First-principles data

r2SCAN predicts that Na5Sm4Si4O16F [I-4] (remark: 4f levels left out) has a gap slope with pressure of 60.9 meV/GPa, a calculated gap slope with log volume of -6.66 eV, a calculated least direct gap slope with log volume of -6.76 eV and a hydrostatic bulk modulus of 109 GPa. r²SCAN+U gives Sr2YMoO6 [C2/m] a gap slope with pressure of -7.1 meV/GPa, a calculated gap slope with log volume of 1.04 eV, a calculated least direct gap slope with log volume of 0.78 eV, a log moment slope with log volume of 0.33 and a hydrostatic bulk modulus of 146 GPa. r²SCAN+rVV10 predicts that C28H32N2Si2 [P-1] has a gap slope with pressure of -120 meV/GPa, a calculated gap slope with log volume of 1.14 eV, a calculated least direct gap slope with log volume of 0.92 eV and a hydrostatic bulk modulus of 9.5 GPa. r²SCAN+U+rVV10 gives Mn3PtO8 [R-3m] a gap slope with pressure of -18.3 meV/GPa, a calculated gap slope with log volume of 0.88 eV, a calculated least direct gap slope with log volume of 0.76 eV, a log moment slope with log volume of 0.12 and a hydrostatic bulk modulus of 48.4 GPa. r2SCAN predicts that YTaO4 (yttrium tantalate) [P21/c] has a gap slope with pressure of 15.0 meV/GPa, a calculated gap slope with log volume of -2.82 eV, a calculated least direct gap slope with log volume of -2.82 eV and a hydrostatic bulk modulus of 188 GPa. r²SCAN+U predicts that Mg11Mn2O13 [Immm] has a gap slope with pressure of 27.0 meV/GPa, a calculated gap slope with log volume of -4.45 eV, a calculated least direct gap slope with log volume of -4.95 eV, a log moment slope with log volume of 0.11 and a hydrostatic bulk modulus of 165 GPa. r2SCAN gives cubic gadolinium pyrogermanate a gap slope with pressure of 56.0 meV/GPa, a calculated gap slope with log volume of -11.8 eV, a calculated least direct gap slope with log volume of -12.7 eV, a log moment slope with log volume of 0.03 and a hydrostatic bulk modulus of 211 GPa. r²SCAN+rVV10 gives C6H12MnN8O4 [P-1] a gap slope with pressure of -31.8 meV/GPa, a calculated gap slope with log volume of 0.62 eV, a calculated least direct gap slope with log volume of 0.75 eV, a log moment slope with log volume of 0.00 and a hydrostatic bulk modulus of 19.5 GPa. r2SCAN predicts that Mg2(PO4)Cl [Pna21] has a gap slope with pressure of 85.8 meV/GPa, a calculated gap slope with log volume of -7.01 eV, a calculated least direct gap slope with log volume of -7.03 eV and a hydrostatic bulk modulus of 81.7 GPa. r2SCAN predicts that Cd2Nb2O7 (cadmium pyroniobate) [Ima2] has a gap slope with pressure of 10.9 meV/GPa, a calculated gap slope with log volume of -1.56 eV and a hydrostatic bulk modulus of 143 GPa. r2SCAN predicts that CaSnS3 [Pnma] has a gap slope with pressure of -51.0 meV/GPa, a calculated gap slope with log volume of 2.69 eV, a calculated least direct gap slope with log volume of 0.19 eV and a hydrostatic bulk modulus of 52.7 GPa. r²SCAN+U predicts that Cu2NiF6 [C2/m] has a gap slope with pressure of -28.9 meV/GPa, a calculated gap slope with log volume of 2.61 eV, a calculated least direct gap slope with log volume of 2.73 eV, a log moment slope with log volume of 0.10 and a hydrostatic bulk modulus of 90.3 GPa. r2SCAN predicts that Nd3Si2O8Cl [C2/c] (remark: 4f levels left out) has a gap slope with pressure of 40.9 meV/GPa, a calculated gap slope with log volume of -4.70 eV, a calculated least direct gap slope with log volume of -4.70 eV and a hydrostatic bulk modulus of 115 GPa. r²SCAN+U predicts that K5Ti3F14 [P4/mnc] has a gap slope with pressure of -15.1 meV/GPa, a calculated gap slope with log volume of 0.48 eV, a calculated least direct gap slope with log volume of 0.48 eV, a log moment slope with log volume of 0.01 and a hydrostatic bulk modulus of 31.8 GPa. r2SCAN gives BaAg2SnS4 [I222] a gap slope with pressure of -62.1 meV/GPa, a calculated gap slope with log volume of 2.21 eV, a calculated least direct gap slope with log volume of 2.00 eV and a hydrostatic bulk modulus of 35.5 GPa. r2SCAN gives Mg4B2S6O25 [P-3] a gap slope with pressure of 57.2 meV/GPa, a calculated gap slope with log volume of -3.54 eV, a calculated least direct gap slope with log volume of -3.54 eV and a hydrostatic bulk modulus of 61.9 GPa.